Calculated properties

* NbVP (Pnma, #62), neutral vanadium vacancy, vanadium-rich environment: DFT-r2SCAN formation energy of the unrelaxed defect 1.62 eV, change in net magnetic moment 0.0 μ_B
* Pr3UO6Cl3 (P63/m), neutral Pr vacancy, Pr-rich: DFT-r2SCAN formation energy of the unrelaxed defect 14.17 eV
* Ca3In2As4 (Pnnm, #58), neutral indium vacancy, indium-rich environment: r2SCAN+rVV10 formation energy of the unrelaxed defect 3.35 eV
* Lu2Si2O7 (P4_32_12, #96), neutral oxygen vacancy, under O-rich growth conditions, 4a site at x = 0.18, y = 0.18, z = 0: DFT-r2SCAN formation energy of the unrelaxed defect 6.64 eV, change in net magnetic moment 0.0 μ_B
* TlCuPO4 (C2/c, #15), neutral copper vacancy, copper-rich environment: DFT-r2SCAN formation energy of the unrelaxed defect 4.46 eV, change in net magnetic moment 1 μ_B
* LaZn3As3 (Pnma), neutral As vacancy, site 4c at 0.14 0.25 0.57, As-rich: DFT-r2SCAN formation energy of the unrelaxed defect 2.61 eV
* V2IrB2 (Pnnm, #58), neutral iridium vacancy, iridium-rich environment: DFT-r2SCAN formation energy of the unrelaxed defect 3.03 eV, change in net magnetic moment 0.0 μ_B
* SiC (P6_3mc, #186), neutral carbon vacancy, 2b site (1/3, 2/3, 0.36), C-rich conditions: DFT-r2SCAN (remark: may be in an excited spin state) formation energy of the unrelaxed defect 5.18 eV
* Sr3Si2As4 (C2/c, #15), neutral arsenic vacancy, 8f position, fractional coordinates 0.24, 0.43, 0.25, arsenic-rich environment: r2SCAN+rVV10 formation energy of the unrelaxed defect 3.17 eV
* KTaP2O6(P2O7) (P2_12_12_1, #19), neutral phosphorus vacancy, under P-rich growth conditions, 4a site at x = 0.08, y = 0.39, z = 0.57: DFT-r2SCAN formation energy of the unrelaxed defect 15.50 eV, change in net magnetic moment 1 μ_B
* Mn2CoSn (Imm2), neutral Mn vacancy, site 2b at 0 0.5 0.25, Mn-rich: DFT-r2SCAN formation energy of the unrelaxed defect 0.82 eV, change in net magnetic moment 3.3 μ_B
* AlZr3N2 (P63/mmc), neutral Zr vacancy, site 2a at 0 0 0, Zr-rich: DFT-r2SCAN formation energy of the unrelaxed defect 5.05 eV, change in net magnetic moment 0.0 μ_B
* Hf2S (P6_3/mmc, #194), neutral sulfur vacancy, sulfur-rich environment: DFT-r2SCAN formation energy of the unrelaxed defect 4.74 eV
* Nb3Cr3N (Fd-3m), neutral Nb vacancy, Nb-rich: DFT-r2SCAN formation energy of the unrelaxed defect 4.27 eV, change in net magnetic moment -0.4 μ_B
* Sr11In3Al4 (Fm-3m, #225), neutral strontium vacancy, under Sr-rich growth conditions, 4a site at x = 0, y = 0, z = 0: DFT-r2SCAN formation energy of the unrelaxed defect 0.37 eV, change in net magnetic moment 0.5 μ_B
* RuNbO4 (I41md), neutral O vacancy, site 8b at 0 0.2 0.74, O-rich: DFT-r2SCAN formation energy of the unrelaxed defect 5.25 eV, change in net magnetic moment 0.0 μ_B